{"formula": "NiIr2", "sg": "Immm, No. 71", "xc": "r2SCAN", "volume [Å³ per atom]": 13}
{"formula": "La2MgNi3P4", "sg": "P-4m2", "xc": "r2SCAN", "volume [Å³ per atom]": 17}
{"formula": "LiPaF6", "sg": "R-3, No. 148", "xc": "r2SCAN", "volume [Å³ per atom]": 14}
{"formula": "KAuH2", "sg": "Pnma, No. 62", "xc": "r2SCAN", "volume [Å³ per atom]": 19}
{"formula": "Y3Ag4InS8", "sg": "R-3m, No. 166", "xc": "r²SCAN+rVV10", "volume [Å³ per atom]": 21}
{"formula": "PrMo2SbO9", "sg": "C2/c, No. 15", "xc": "r2SCAN", "volume [Å³ per atom]": 17}
{"formula": "La2Cu4Zn3Al", "sg": "P-4m2, No. 115", "xc": "r2SCAN", "volume [Å³ per atom]": 18}
{"formula": "FrPbCl3", "sg": "P4/mbm", "xc": "r²SCAN+rVV10", "volume [Å³ per atom]": 35}
{"formula": "Ca5Zn3", "sg": "P4/mmm", "xc": "r2SCAN", "volume [Å³ per atom]": 29}
{"formula": "C17H12Cl2N2O2S2", "sg": "P-1, No. 2", "xc": "r²SCAN+rVV10", "volume [Å³ per atom]": 11}
{"formula": "Nd2Cu2O2SeS", "sg": "P4mm", "xc": "r2SCAN", "volume [Å³ per atom]": 17}
{"formula": "Ba2IrGe2", "sg": "C2/m, No. 12", "xc": "r2SCAN", "volume [Å³ per atom]": 29}
{"formula": "Nb6RuIr", "sg": "Pm-3", "xc": "r2SCAN", "volume [Å³ per atom]": 17}
{"formula": "BaYPdTe3", "sg": "Cmcm, No. 63", "xc": "r²SCAN+rVV10", "volume [Å³ per atom]": 31}
{"formula": "Hf2Mn3Ni", "sg": "R-3m, No. 166", "xc": "r2SCAN", "volume [Å³ per atom]": 15}
{"formula": "C10H10CdI2N10", "sg": "P-1, No. 2", "xc": "r²SCAN+rVV10", "volume [Å³ per atom]": 13}